SevenNet-0 (machine-learned potential) predicts that A-type Gd2O3 (under uniaxial strain of -4.5% in the [1-100] direction) has a lowest ω_opt(Γ) (< 0 if imaginary) of 91.80 cm^-1.